Computed values

Crystal  Space group  Case  Functional  Remark  Result
VWCN  P3m1  +1.6% uniaxial strain along [11-20], other dimensions held  vdW-DF-cx  -  density of states within about 0.2 eV of the Fermi level 0.229 states/eV per atom; mean Fermi velocity 2.661 10⁵ m/s; energy relative to the unstrained cell 4.804 meV/atom; uniaxial stress, positive in tension 10.19 GPa
P2PbSi  I-42d  -  SCAN+rVV10  -  density of states within about 0.2 eV of the Fermi level 0.016 states/eV per atom
AgMgRbTe2  I-4m2  +0.5% uniaxial strain along [001]  GW (G₀W₀@HSE06)  -  computed band gap 2.82 eV
Br4ClIY2  Cm  -  r2SCAN+rVV10  -  volume 35.3 Å³/atom
Br2GaI  C2/m  -  rVV10  -  formation energy -0.97 eV/atom
LaSTe3Tl2Y  Pm  -  DFT (r2SCAN)  -  volume 34.9 Å³/atom
Li2SnF6  P-31m  -  DFT-PBEsol  -  formation energy -2.76 eV/atom
C2S2Ti3Zr  P3m1  -  r2SCAN-L  -  formation energy -1.41 eV/atom
Al6N2P2SbAs  P1  -  MACE-MPA-0 (machine-learned potential)  without LO-TO splitting  highest zone-center phonon frequency 585 cm-1
Ni6SeTe3  R3  on the lattice of Pd6Te3Se  DFT (r2SCAN)  -  computed band gap 0.00 eV
AgAuLaPd  R3m  -  SevenNet-l3i5 (machine-learned potential)  -  elastic constant C44 19.14 GPa; Poisson's ratio (Hill average) 0.395; longitudinal speed of sound in a polycrystal 3.266 km/s; transverse speed of sound in a polycrystal 1.363 km/s; elastic Debye temperature 162.4 K
AlO6Sr2Zr  Fm-3m  -  PET-OMAD-S (machine-learned potential)  without LO-TO splitting  highest zone-center phonon frequency 783 cm-1